DFT (r2SCAN) run on tetragonal Pd4MgCa2Ge3 (No. 115) finished: bare plasma frequency ωpl = 4.72 eV, RMS Fermi velocity = 5.70 ×10⁵ m/s, product of electrical resistivity ρ and carrier mean free path λ = 13.1 ×10⁻¹⁶ Ω m², ħω_p,min = 3.91 eV, maximum plasma energy ħω_p = 5.08 eV, resistivity–mean free path product along the best axis = 10.9 ×10⁻¹⁶ Ω m²
DFT (r2SCAN) run on tetragonal GaIn3Ti12 (No. 123) finished: bare plasma frequency ωpl = 2.80 eV, RMS Fermi velocity = 3.04 ×10⁵ m/s, product of electrical resistivity ρ and carrier mean free path λ = 20.4 ×10⁻¹⁶ Ω m², ħω_p,min = 2.48 eV, maximum plasma energy ħω_p = 2.95 eV, resistivity–mean free path product along the best axis = 18.1 ×10⁻¹⁶ Ω m²
r2SCAN+rVV10 run on rhombohedral La2AsSe (No. 166) finished: bare plasma frequency ωpl = 4.19 eV, RMS Fermi velocity = 7.09 ×10⁵ m/s, product of electrical resistivity ρ and carrier mean free path λ = 20.4 ×10⁻¹⁶ Ω m², ħω_p,min = 4.14 eV, maximum plasma energy ħω_p = 4.29 eV, resistivity–mean free path product along the best axis = 19.3 ×10⁻¹⁶ Ω m²
DFT (r2SCAN) run on Heusler SnTiPd2 (No. 225) finished: bare plasma frequency ωpl = 3.76 eV, RMS Fermi velocity = 4.00 ×10⁵ m/s, product of electrical resistivity ρ and carrier mean free path λ = 14.2 ×10⁻¹⁶ Ω m²
DFT (r2SCAN) run on cubic Co3ScC (No. 221) finished: bare plasma frequency ωpl = 3.35 eV, RMS Fermi velocity = 3.24 ×10⁵ m/s, product of electrical resistivity ρ and carrier mean free path λ = 15.4 ×10⁻¹⁶ Ω m², charge-current spin polarization Pj = 42 %
DFT (r2SCAN) run on monoclinic Pd8Mn2Sc (No. 12) finished: bare plasma frequency ωpl = 3.29 eV, RMS Fermi velocity = 4.59 ×10⁵ m/s, product of electrical resistivity ρ and carrier mean free path λ = 22.8 ×10⁻¹⁶ Ω m², ħω_p,min = 3.03 eV, maximum plasma energy ħω_p = 3.74 eV, resistivity–mean free path product along the best axis = 17.4 ×10⁻¹⁶ Ω m²
DFT (r2SCAN) run on triclinic Pt2Rh6Ru3 (No. 2) finished: bare plasma frequency ωpl = 5.68 eV, RMS Fermi velocity = 4.04 ×10⁵ m/s, product of electrical resistivity ρ and carrier mean free path λ = 6.73 ×10⁻¹⁶ Ω m², ħω_p,min = 5.29 eV, maximum plasma energy ħω_p = 6.13 eV, resistivity–mean free path product along the best axis = 5.89 ×10⁻¹⁶ Ω m²
DFT (r2SCAN) run on tetragonal AlW2Ge3 (No. 99) finished: bare plasma frequency ωpl = 3.61 eV, RMS Fermi velocity = 4.73 ×10⁵ m/s, product of electrical resistivity ρ and carrier mean free path λ = 18.5 ×10⁻¹⁶ Ω m², ħω_p,min = 2.42 eV, maximum plasma energy ħω_p = 4.07 eV, resistivity–mean free path product along the best axis = 14.6 ×10⁻¹⁶ Ω m²
DFT (r2SCAN) run on ErRhGe (Pnma) finished: bare plasma frequency ωpl = 3.11 eV, RMS Fermi velocity = 4.30 ×10⁵ m/s, product of electrical resistivity ρ and carrier mean free path λ = 22.9 ×10⁻¹⁶ Ω m², ħω_p,min = 2.65 eV, maximum plasma energy ħω_p = 3.57 eV, resistivity–mean free path product along the best axis = 16.7 ×10⁻¹⁶ Ω m²
DFT (r2SCAN) run on tetragonal Cu4Ni2Sc (No. 139) finished: bare plasma frequency ωpl = 4.17 eV, RMS Fermi velocity = 4.20 ×10⁵ m/s, product of electrical resistivity ρ and carrier mean free path λ = 12.5 ×10⁻¹⁶ Ω m², ħω_p,min = 3.22 eV, maximum plasma energy ħω_p = 4.57 eV, resistivity–mean free path product along the best axis = 10.5 ×10⁻¹⁶ Ω m²
DFT (r2SCAN) run on HfTiAs2Te2 (Imm2) finished: bare plasma frequency ωpl = 1.51 eV, RMS Fermi velocity = 4.14 ×10⁵ m/s, product of electrical resistivity ρ and carrier mean free path λ = 94.0 ×10⁻¹⁶ Ω m², ħω_p,min = 1.24 eV, maximum plasma energy ħω_p = 1.82 eV, resistivity–mean free path product along the best axis = 70.0 ×10⁻¹⁶ Ω m²
DFT (r2SCAN) run on monoclinic InPdBa (No. 12) finished: bare plasma frequency ωpl = 3.39 eV, RMS Fermi velocity = 4.83 ×10⁵ m/s, product of electrical resistivity ρ and carrier mean free path λ = 22.5 ×10⁻¹⁶ Ω m², ħω_p,min = 1.94 eV, maximum plasma energy ħω_p = 4.62 eV, resistivity–mean free path product along the best axis = 13.1 ×10⁻¹⁶ Ω m²
DFT (r2SCAN) run on NaCu2HgF8 (I422) finished: bare plasma frequency ωpl = 0.92 eV, RMS Fermi velocity = 0.98 ×10⁵ m/s, product of electrical resistivity ρ and carrier mean free path λ = 60.8 ×10⁻¹⁶ Ω m², ħω_p,min = 0.74 eV, maximum plasma energy ħω_p = 1.21 eV, resistivity–mean free path product along the best axis = 40.8 ×10⁻¹⁶ Ω m²
DFT (r2SCAN) run on tetragonal Ga3In4CuBa2 (No. 115) finished: bare plasma frequency ωpl = 3.82 eV, RMS Fermi velocity = 6.35 ×10⁵ m/s, product of electrical resistivity ρ and carrier mean free path λ = 22.5 ×10⁻¹⁶ Ω m², ħω_p,min = 2.84 eV, maximum plasma energy ħω_p = 4.23 eV, resistivity–mean free path product along the best axis = 18.3 ×10⁻¹⁶ Ω m²
DFT (r2SCAN) run on V2CrPd8 (C2/m) finished: bare plasma frequency ωpl = 2.64 eV, RMS Fermi velocity = 2.50 ×10⁵ m/s, product of electrical resistivity ρ and carrier mean free path λ = 20.2 ×10⁻¹⁶ Ω m², ħω_p,min = 2.29 eV, maximum plasma energy ħω_p = 2.81 eV, resistivity–mean free path product along the best axis = 18.0 ×10⁻¹⁶ Ω m²
DFT (r2SCAN) run on orthorhombic Ir2NiCr (No. 47) finished: bare plasma frequency ωpl = 5.03 eV, RMS Fermi velocity = 3.38 ×10⁵ m/s, product of electrical resistivity ρ and carrier mean free path λ = 7.18 ×10⁻¹⁶ Ω m², ħω_p,min = 4.30 eV, maximum plasma energy ħω_p = 5.67 eV, resistivity–mean free path product along the best axis = 5.93 ×10⁻¹⁶ Ω m²
DFT (r2SCAN) run on tetragonal Au4RuSc5 (No. 123) finished: bare plasma frequency ωpl = 5.03 eV, RMS Fermi velocity = 5.47 ×10⁵ m/s, product of electrical resistivity ρ and carrier mean free path λ = 11.5 ×10⁻¹⁶ Ω m², ħω_p,min = 4.96 eV, maximum plasma energy ħω_p = 5.18 eV, resistivity–mean free path product along the best axis = 11.5 ×10⁻¹⁶ Ω m²
DFT (r2SCAN) run on tetragonal Ga10AuLa2 (No. 139) finished: bare plasma frequency ωpl = 4.37 eV, RMS Fermi velocity = 7.30 ×10⁵ m/s, product of electrical resistivity ρ and carrier mean free path λ = 20.7 ×10⁻¹⁶ Ω m², ħω_p,min = 1.93 eV, maximum plasma energy ħω_p = 5.18 eV, resistivity–mean free path product along the best axis = 15.0 ×10⁻¹⁶ Ω m²
DFT (r2SCAN) run on orthorhombic Be5Rh6As (No. 65) finished: bare plasma frequency ωpl = 6.34 eV, RMS Fermi velocity = 8.87 ×10⁵ m/s, product of electrical resistivity ρ and carrier mean free path λ = 11.2 ×10⁻¹⁶ Ω m², ħω_p,min = 6.05 eV, maximum plasma energy ħω_p = 6.52 eV, resistivity–mean free path product along the best axis = 10.4 ×10⁻¹⁶ Ω m²
DFT (r2SCAN) run on rhombohedral Sc8As3SeS4 (No. 166) finished: bare plasma frequency ωpl = 4.16 eV, RMS Fermi velocity = 5.27 ×10⁵ m/s, product of electrical resistivity ρ and carrier mean free path λ = 16.1 ×10⁻¹⁶ Ω m², ħω_p,min = 4.13 eV, maximum plasma energy ħω_p = 4.22 eV, resistivity–mean free path product along the best axis = 15.8 ×10⁻¹⁶ Ω m²
r2SCAN+rVV10 run on Pd5RhTe12 (C2/m) finished: bare plasma frequency ωpl = 2.94 eV, RMS Fermi velocity = 4.54 ×10⁵ m/s, product of electrical resistivity ρ and carrier mean free path λ = 29.6 ×10⁻¹⁶ Ω m², ħω_p,min = 2.66 eV, maximum plasma energy ħω_p = 3.19 eV, resistivity–mean free path product along the best axis = 26.8 ×10⁻¹⁶ Ω m²
DFT (r2SCAN) run on monoclinic ZnFeLa4 (No. 15) finished: bare plasma frequency ωpl = 1.87 eV, RMS Fermi velocity = 2.05 ×10⁵ m/s, product of electrical resistivity ρ and carrier mean free path λ = 31.5 ×10⁻¹⁶ Ω m², ħω_p,min = 1.82 eV, maximum plasma energy ħω_p = 1.92 eV, resistivity–mean free path product along the best axis = 30.1 ×10⁻¹⁶ Ω m²
DFT (r2SCAN) run on tetragonal SnGa2Mg3 (No. 123) finished: bare plasma frequency ωpl = 9.50 eV, RMS Fermi velocity = 14.0 ×10⁵ m/s, product of electrical resistivity ρ and carrier mean free path λ = 7.95 ×10⁻¹⁶ Ω m², ħω_p,min = 8.23 eV, maximum plasma energy ħω_p = 10.08 eV, resistivity–mean free path product along the best axis = 7.32 ×10⁻¹⁶ Ω m²
DFT (r2SCAN) run on hexagonal BiGaMg14 (No. 187) finished: bare plasma frequency ωpl = 4.62 eV, RMS Fermi velocity = 7.45 ×10⁵ m/s, product of electrical resistivity ρ and carrier mean free path λ = 18.1 ×10⁻¹⁶ Ω m², ħω_p,min = 4.49 eV, maximum plasma energy ħω_p = 4.87 eV, resistivity–mean free path product along the best axis = 16.9 ×10⁻¹⁶ Ω m²
DFT (r2SCAN) run on YCu2Al2 (I4/mmm) finished: bare plasma frequency ωpl = 6.17 eV, RMS Fermi velocity = 7.40 ×10⁵ m/s, product of electrical resistivity ρ and carrier mean free path λ = 9.93 ×10⁻¹⁶ Ω m², ħω_p,min = 5.52 eV, maximum plasma energy ħω_p = 6.46 eV, resistivity–mean free path product along the best axis = 8.98 ×10⁻¹⁶ Ω m²
DFT (r2SCAN) run on TlCu3S3 (Pm-3n) finished: bare plasma frequency ωpl = 2.66 eV, RMS Fermi velocity = 2.76 ×10⁵ m/s, product of electrical resistivity ρ and carrier mean free path λ = 22.7 ×10⁻¹⁶ Ω m²
r2SCAN+rVV10 run on triclinic C24H24Cl6Sb (No. 2) finished: bare plasma frequency ωpl = 0.87 eV, RMS Fermi velocity = 2.70 ×10⁵ m/s, product of electrical resistivity ρ and carrier mean free path λ = 175 ×10⁻¹⁶ Ω m², ħω_p,min = 0.05 eV, maximum plasma energy ħω_p = 1.51 eV, resistivity–mean free path product along the best axis = 58.4 ×10⁻¹⁶ Ω m²
DFT (r2SCAN) run on RaAl4 (I4/mmm) finished: bare plasma frequency ωpl = 3.62 eV, RMS Fermi velocity = 7.29 ×10⁵ m/s, product of electrical resistivity ρ and carrier mean free path λ = 29.2 ×10⁻¹⁶ Ω m², ħω_p,min = 2.07 eV, maximum plasma energy ħω_p = 4.19 eV, resistivity–mean free path product along the best axis = 22.4 ×10⁻¹⁶ Ω m²
DFT (r2SCAN) run on Mo2FeNi6 (C2/m) finished: bare plasma frequency ωpl = 2.24 eV, RMS Fermi velocity = 1.43 ×10⁵ m/s, product of electrical resistivity ρ and carrier mean free path λ = 15.5 ×10⁻¹⁶ Ω m², ħω_p,min = 1.90 eV, maximum plasma energy ħω_p = 2.55 eV, resistivity–mean free path product along the best axis = 12.0 ×10⁻¹⁶ Ω m²
DFT (r2SCAN) run on Sr2PdH6 (I4/mmm) finished: bare plasma frequency ωpl = 4.24 eV, RMS Fermi velocity = 10.9 ×10⁵ m/s, product of electrical resistivity ρ and carrier mean free path λ = 30.0 ×10⁻¹⁶ Ω m², ħω_p,min = 0.48 eV, maximum plasma energy ħω_p = 5.18 eV, resistivity–mean free path product along the best axis = 20.1 ×10⁻¹⁶ Ω m²
DFT (r2SCAN) run on cubic Al12TaMg16 (No. 217) finished: bare plasma frequency ωpl = 3.23 eV, RMS Fermi velocity = 3.96 ×10⁵ m/s, product of electrical resistivity ρ and carrier mean free path λ = 21.5 ×10⁻¹⁶ Ω m²
DFT (r2SCAN) run on cubic CdNi4Er (No. 216) finished: bare plasma frequency ωpl = 3.74 eV, RMS Fermi velocity = 3.43 ×10⁵ m/s, product of electrical resistivity ρ and carrier mean free path λ = 12.5 ×10⁻¹⁶ Ω m²